First-principles data

Formula; Space group; Functional; Result
rhombohedral Al2CsF6; R-3m; r²SCAN; "ρ_calc 3.66 g/cm^3; ΔE vs. competing phases 158 meV atom⁻¹; atomization energy per atom 4.88 eV/atom"
hexagonal Be2Ni3Hf; P6/mmm; r²SCAN; average volume per atom 11.2 Å3/atom
Na2PdP; P63/mmc; r²SCAN; "G 21 GPa; Young's modulus of elasticity 53 GPa"
cubic ReHf; Pm-3m; r²SCAN; bulk elastic modulus 218 GPa